PtCu4Ni2 (#2) was studied in N12 (remark: doubtful: it includes the strain energy of another functional's geometry), where its energy of mixing from PtNi6 and PtCu6 in the R-3 structure equals 2.859 meV/atom.
PtCu5Ni (#1) was studied in r²SCAN+rVV10 (remark: doubtful: it includes the strain energy of another functional's geometry), where its energy of mixing from PtNi6 and PtCu6 in the R-3 structure equals 16.36 meV/atom.